Calculated properties

Formula & Case & Method & Remark & Result \\
\hline
Co at the Σ27 (115)[1-10] symmetric tilt grain boundary in fcc Cu & on Cu sites, solute coverage 3.01 atoms/nm² & r²SCAN + Landauer transport & this method missed its lab check on pure metals' clean boundaries; may depend on the cell's size; the solute hardly binds there; the solute's site lies off the boundary plane; the functionals differ widely on the added resistance; what a magnetic solute adds depends strongly on the functional; may not be converged; the boundary changed form in its last relaxation & specific resistance of the spin-up channel 0.252 fΩ m²; spin-down resistance-area product 0.515 fΩ m² \\
an O vacancy with added H near the interface of amorphous Al2O3 on amorphous InGaZn4O7 & 0.4 Å into the amorphous Al2O3 from interface 2 & r²SCAN & one site in one model; a nearby site is lower; a lower state of another sort isn't counted; includes a wider rearrangement of the stack; an unsure charge correction; a lower structure may be missing; the passivant doesn't stay bonded at the defect; not checked against measurements & detachment energy of hydrogen as a free atom when the Fermi level lies at the valence band edge of amorphous InGaZn4O7 4.98 eV; binding energy with respect to atomic H (positive = exothermic binding) at EF = EV + Eg/2 of amorphous InGaZn4O7 4.32 eV; energy released on binding a free H atom, with the Fermi level at the conduction-band minimum of amorphous InGaZn4O7 3.66 eV \\
wurtzite Al0.75Sc0.25N with Ga on 8.33% of the cation sites & stress-free, one quasi-random Al32Sc12Ga4N48 cell, lowest unconstrained path found for polarization reversal in 48 formula units & r²SCAN+rVV10 & - & volume per cation site at the transition state 22.88 Å3; (c/a)_TS 1.548; theoretical VBM–CBM gap (at the transition state) 3.2 eV \\
bixbyite In2O3 exposing an adsorbate-free (111) plane & surface In atom (bonded to 6 O; 0.8 Å below the surface's top heavy atom) & HSE06 ΔSCF on r²SCAN+rVV10 geometries & - & In 3d5/2 chemical shift referenced to the substrate's own In 3d5/2 line -0.55 eV \\